First-principles data

crystal; symmetry; system; theory; result
RhPt2Ge2; P-3m1; -; SevenNet-l3i5 (machine-learned potential); volume 16.5 Å³/atom
Mg2CdZnSe4; P-42m; with the lattice vectors of Mg2CdZnS4; r2SCAN; "mean distance to the nearest neighbour 2.405 Å; mean distance from the Se site to its 4 nearest neighbours 2.446 Å"